## SnPbSSe (Cm)
PBEsol results
polycrystalline transverse sound velocity: 2.045 km/s
elastic-constant Debye temperature TD: 228.3 K

## Fe₅Pb (P3̄m1)
PBEsol results
polycrystalline transverse sound velocity: 2.366 km/s
elastic-constant Debye temperature TD: 335.9 K

## SnGeSi₂O₈ (C2/m)
r2SCAN results
polycrystalline transverse sound velocity: 5.335 km/s
elastic-constant Debye temperature TD: 842.0 K

## Sc₃Al₂AgSe₈ (R3m)
PET-MAD-S 1.6 (machine-learned potential) results
polycrystalline transverse sound velocity: 2.197 km/s
elastic-constant Debye temperature TD: 255.4 K

## RuRh₂Zn (Cmmm)
PBEsol results
polycrystalline transverse sound velocity: 3.034 km/s
elastic-constant Debye temperature TD: 425.6 K

## Cs₃KGaI₅ (P1)
PBEsol results
polycrystalline transverse sound velocity: 1.083 km/s
elastic-constant Debye temperature TD: 98.39 K

## Li₂HfZnIn₂ (I4mm)
PET-OMAD-S (machine-learned potential) results
polycrystalline transverse sound velocity: 2.005 km/s
elastic-constant Debye temperature TD: 254.8 K

## Pt₁₀InGa (C2/m)
PET-OMat-S (machine-learned potential) results
polycrystalline transverse sound velocity: 1.579 km/s
elastic-constant Debye temperature TD: 211.9 K